Computed values

KNaCu₂S₂ (Pmma) (Cm configuration, 57% heteroatomic pairs) was studied in PET-OMat-S (machine-learned potential), where its volume per atom equals 20.3 Å³/atom.